First-principles data

| Formula | Space group | Theory | Maximum distance from Ta to its first-shell neighbors [Å] |
|---|---|---|---|
| MoTiTa2S8 | Pmm2, #25 | r²SCAN+D3(BJ) | 2.475 |